First-principles data

Calculations on rhombohedral Ti2Si3C5 (#160) with r2SCAN (remark: doubtful) yield a mean electron effective mass of 0.75 m_e.
With AM05+U, we obtain for tetragonal K2CdH2Br2 (#123) a mean electron effective mass of 0.48 m_e.
With r2SCAN, we obtain for hexagonal YBaPI2 (#187) (at 6 GPa) a mean electron effective mass of 1.38 m_e.
With r2SCAN+rVV10, we obtain for an ultrathin sheet of PbTiO3 (remark: doubtful) a mean electron effective mass of 2.18 m_e.
With PBE, we obtain for HfZrSi2O8 (C222) (remark: doubtful) a mean electron effective mass of 1.21 m_e.
Calculations on GaBP2 (P3m1) (+1.6% biaxial strain in the (0001) plane, other dimensions held) with GLLB-SC yield a mean electron effective mass of 0.33 m_e.
With r2SCAN+D3(BJ), we obtain for monoclinic ScB7N8 (#8) (remark: doubtful) a mean electron effective mass of 2.96 m_e.
With PBEsol, we obtain for Ga2Al2GeO8 (C2/m) (+0.5% uniaxial strain along [010]) a mean electron effective mass of 0.33 m_e.
Calculations on gahnite (ZnAl2O4) (under biaxial strain of +2.4% in the (001) plane, other dimensions fixed) with PBEsol yield a mean electron effective mass of 0.32 m_e.
With PBEsol, we obtain for hexagonal ZrSiC2 (#186) a mean electron effective mass of 0.45 m_e.
Calculations on monoclinic ordered Mg0.25Zn0.75O (#8) (under biaxial strain of -4.5% in the (100) plane) with r2SCAN yield a mean electron effective mass of 0.25 m_e.
With PBE, we obtain for tetragonal MnO2 (#102) a mean electron effective mass of 1.26 m_e.
Calculations on orthorhombic Ag5PS4Cl2 (#38) (under biaxial strain of +1.6% in the (010) plane) with PBE yield a mean electron effective mass of 0.24 m_e.
With PBEsol, we obtain for rhombohedral ScAlO3 (#146) (ordered, space group R3, 50% unlike pairs) (remark: doubtful) a mean electron effective mass of 3.66 m_e.
Calculations on hexagonal ordered InSe0.5S0.5 (#187) with PBE+D3(BJ) yield a mean electron effective mass of 0.10 m_e.
Calculations on monoclinic SnWO5 (#6) with PBE yield a mean electron effective mass of 0.60 m_e.
With PBEsol, we obtain for tetragonal SnZrTi2O8 (#115) a mean electron effective mass of 1.16 m_e.
With GLLB-SC, we obtain for trigonal ordered In0.25Al0.75N (#156) a mean electron effective mass of 0.31 m_e.
With vdW-DF2, we obtain for double perovskite LiLa2RuO6 (under biaxial strain of -0.75% in the (010) plane) a mean electron effective mass of 1.53 m_e.
Calculations on tetragonal In2GaAl3P6 (#115) (under biaxial strain of -1% in the (110) plane) with r2SCAN (remark: doubtful) yield a mean electron effective mass of 0.35 m_e.
Calculations on trigonal ScGe2SbSe5 (#156) with vdW-DF yield a mean electron effective mass of 0.41 m_e.
With PBE, we obtain for monoclinic Ge2SiN4 (#9) ([100]–[010] shear strain: +3.6%) a mean electron effective mass of 0.28 m_e.
With WC, we obtain for cubic HgSO4 (#216) a mean electron effective mass of 0.44 m_e.
With mBJ, we obtain for orthorhombic GaAl2B2As5 (#44) a mean electron effective mass of 0.37 m_e.
Calculations on tetragonal PbZnO2 (#99) (uniaxial [110] strain of +2.4%, laterally clamped) with mBJ (remark: doubtful) yield a mean electron effective mass of 0.37 m_e.
Calculations on monoclinic Mg4TeSeS2 (#8) with PBEsol yield a mean electron effective mass of 0.23 m_e.
With PBE, we obtain for BaSrTi2O6 (R3m) a mean electron effective mass of 1.10 m_e.
Calculations on orthorhombic ZnSiO3 (#62) with r2SCAN yield a mean electron effective mass of 0.33 m_e.
Calculations on rhombohedral La2InGaO6 (#146) with PBEsol yield a mean electron effective mass of 0.44 m_e.
Calculations on orthorhombic Cd2ZnSeTe2 (#44) ([010]–[001] shear strain: +2.25%) with PBE yield a mean electron effective mass of 0.06 m_e.
With GLLB-SC, we obtain for trigonal ScGe2SbTe5 (#156) (under biaxial strain of -0.75% in the (0001) plane) a mean electron effective mass of 0.54 m_e.
Calculations on marcasite-type RuAs2 (-0.75% [010] uniaxial strain) with PBEsol yield a mean electron effective mass of 0.72 m_e.